Simulation summary

## aqueous complexation reaction [Bi(H2O)8]³⁺ + C6H4N3⁻ = [Bi(C6H5N3)(OH)(H2O)6]²⁺ + H2O, ligand, in any protonation state: benzotriazole
ωB97M-V/SMD//B3LYP-D4 with no outer waters results
remark: this method missed its lab check; the method's mean absolute error on like measurements is 8.1 log units
log10 of the stability constant at 25 °C: 8.9
ΔG° of reaction at 25 °C: -51.1 kJ/mol

## displacement of 2 H2O from [Co(H2O)6]²⁺(aq) by C6H5O3⁻(aq) to form [Co(C6H5O3)(H2O)4]⁺(aq), ligand, in any protonation state: maltolate
r2SCAN-D4/SMD//B3LYP-D4 with no outer waters results
remark: the same calculation in ωB97M-V/SMD missed its lab check; the method's mean absolute error on like measurements is 8.8 log units
log10 of the stability constant at 25 °C: 14.8